Calculated properties

monoclinic Rb₂PbSnBr₆ [#14] by r2SCAN+rVV10 → closest Sn–Br contact distance 2.93 angstrom, closest Pb–Br contact distance 2.99 angstrom, closest Rb–Br contact distance 3.41 angstrom
monoclinic Cs₂Rb₃Br₅ [#12] by r2SCAN+rVV10 → closest Rb–Br contact distance 3.26 angstrom, closest Cs–Br contact distance 3.66 angstrom